Computed values

rev-vdW-DF2 gives the reaction MoCp(CO)(NO)* → MoCp(CO)* + NO* on Mo(110) (remark: an earlier saddle may be higher) a Mo-O distance in the transition state (breaking bond) of 3.14 Å, a magnitude of the transition state's imaginary frequency (rigid slab) of 104 cm-1, a net Bader charge on the adsorbate in the transition state of -2.13 e and a zero-point correction to the forward barrier of -0.02 eV.